Sr2Au3ZnGe4 (space group P-4m2) was studied in r²SCAN, where its real part ε1 of the complex permittivity for 633 nm light equals -1.9 and its imaginary part of the dielectric function at 633 nm equals 11.
TiCu2 (space group I4/mmm) was studied in r²SCAN, where its real part ε1 of the complex permittivity for 633 nm light equals 4.0 and its imaginary part of the dielectric function at 633 nm equals 21.
Within r²SCAN, hcp Ho is found to have a real part ε1 of the complex permittivity for 633 nm light of 1.4 and an imaginary part of the dielectric function at 633 nm of 19.
Within r²SCAN, Au8Zn2Al3 (space group Cmmm) is found to have a real part ε1 of the complex permittivity for 633 nm light of -23 and an imaginary part of the dielectric function at 633 nm of 14.
Within r²SCAN, Y2Pt4SnGe3 (space group P-4m2) is found to have a real part ε1 of the complex permittivity for 633 nm light of -4.1 and an imaginary part of the dielectric function at 633 nm of 15.
Within r²SCAN, MgPt3B (space group R-3m) is found to have a real part ε1 of the complex permittivity for 633 nm light of -0.19 and an imaginary part of the dielectric function at 633 nm of 21.
Within r²SCAN, Mg4Pt3Au (space group R-3m) is found to have a real part ε1 of the complex permittivity for 633 nm light of -14 and an imaginary part of the dielectric function at 633 nm of 17.
Pd2PtCu5 (space group I4/mmm) was studied in r²SCAN, where its real part ε1 of the complex permittivity for 633 nm light equals -11 and its imaginary part of the dielectric function at 633 nm equals 17.
CaCu2Au4 (space group I4/mmm) was studied in r²SCAN, where its real part ε1 of the complex permittivity for 633 nm light equals -11 and its imaginary part of the dielectric function at 633 nm equals 13.
Ti2Pd2Au (space group Cmcm) was studied in r²SCAN, where its real part ε1 of the complex permittivity for 633 nm light equals 8.2 and its imaginary part of the dielectric function at 633 nm equals 21.
SrMg6In2 (space group P4/mmm) was studied in r²SCAN, where its real part ε1 of the complex permittivity for 633 nm light equals -20 and its imaginary part of the dielectric function at 633 nm equals 21.
La6As5S (space group C2/m) was studied in r2SCAN+rVV10, where its real part ε1 of the complex permittivity for 633 nm light equals 9.2 and its imaginary part of the dielectric function at 633 nm equals 7.6.
Within r²SCAN, Mg2Pd2Al (space group C2/c) is found to have a real part ε1 of the complex permittivity for 633 nm light of -12 and an imaginary part of the dielectric function at 633 nm of 17.
Zr4CoAg (space group P4/mcc) was studied in r²SCAN, where its real part ε1 of the complex permittivity for 633 nm light equals -6.3 and its imaginary part of the dielectric function at 633 nm equals 18.
Within r²SCAN, La3Rh2Si4 (space group C2/m) is found to have a real part ε1 of the complex permittivity for 633 nm light of 1.9 and an imaginary part of the dielectric function at 633 nm of 13.
Sc3ZnC (space group Pm-3m) was studied in r²SCAN, where its real part ε1 of the complex permittivity for 633 nm light equals 14 and its imaginary part of the dielectric function at 633 nm equals 11.
Within r²SCAN, Ca4Ni3Zn (space group Pmm2) is found to have a real part ε1 of the complex permittivity for 633 nm light of -3.2 and an imaginary part of the dielectric function at 633 nm of 14.
Within r²SCAN, NbV2Mo2 (space group R-3m) is found to have a real part ε1 of the complex permittivity for 633 nm light of -3.5 and an imaginary part of the dielectric function at 633 nm of 31.
BaRh2GeAs (space group I4mm) was studied in r²SCAN, where its real part ε1 of the complex permittivity for 633 nm light equals 2.3 and its imaginary part of the dielectric function at 633 nm equals 16.
Within r²SCAN, Sc2Zr3Rh2 (space group C2/m) is found to have a real part ε1 of the complex permittivity for 633 nm light of -1.3 and an imaginary part of the dielectric function at 633 nm of 21.
Within r²SCAN, Nb3Mn (space group Fm-3m) is found to have a real part ε1 of the complex permittivity for 633 nm light of -12 and an imaginary part of the dielectric function at 633 nm of 37.
Within r²SCAN, Sr3In3Al2 (space group Cmcm) is found to have a real part ε1 of the complex permittivity for 633 nm light of 1.9 and an imaginary part of the dielectric function at 633 nm of 23.
Mg2Rh4Ga3 (space group C2/m) was studied in r²SCAN, where its real part ε1 of the complex permittivity for 633 nm light equals 0.34 and its imaginary part of the dielectric function at 633 nm equals 19.
Within r²SCAN, AgIn3Sn2S8 (space group R3m) is found to have a real part ε1 of the complex permittivity for 633 nm light of 9.0 and an imaginary part of the dielectric function at 633 nm of 2.4.
Within r²SCAN, NiRhAuSn (space group F-43m) is found to have a real part ε1 of the complex permittivity for 633 nm light of 0.02 and an imaginary part of the dielectric function at 633 nm of 14.
PtCuZn2 (space group I4/mmm) was studied in r²SCAN, where its real part ε1 of the complex permittivity for 633 nm light equals -13 and its imaginary part of the dielectric function at 633 nm equals 9.8.
ZrTiCu4 (space group P4/mmm) was studied in r²SCAN, where its real part ε1 of the complex permittivity for 633 nm light equals 0.81 and its imaginary part of the dielectric function at 633 nm equals 22.
Within r²SCAN, YAg5Ga7 (space group Imm2) is found to have a real part ε1 of the complex permittivity for 633 nm light of -16 and an imaginary part of the dielectric function at 633 nm of 26.
YPd14Sb (space group P4/mmm) was studied in r²SCAN, where its real part ε1 of the complex permittivity for 633 nm light equals -8.3 and its imaginary part of the dielectric function at 633 nm equals 19.
Y5PtAu4 (space group P4/mmm) was studied in r²SCAN, where its real part ε1 of the complex permittivity for 633 nm light equals -3.8 and its imaginary part of the dielectric function at 633 nm equals 5.3.
Mg5Au (space group Cmmm) was studied in r²SCAN, where its real part ε1 of the complex permittivity for 633 nm light equals -27 and its imaginary part of the dielectric function at 633 nm equals 21.
Within r²SCAN, LuAu4 (space group I4/m) is found to have a real part ε1 of the complex permittivity for 633 nm light of -5.7 and an imaginary part of the dielectric function at 633 nm of 25.